Within PBEsol, from the optical spectrum, CdAuMg in I4mm, No. 107 (wavelength: 350, thickness: 10) is found to have a free-carrier plasma energy of 7.55 eV.